DFT results

Crystal, Space group, System, Theory, Result
ordered Zn0.5Cd0.5Te, "P-4m2, #115", superlattice with a 4 + 4 repeat, PBEsol, volume 31 Å³/atom
NbVMo2, "F-43m, #216", -, r2SCAN, phonon-limited resistivity at 300 K 6 μΩ cm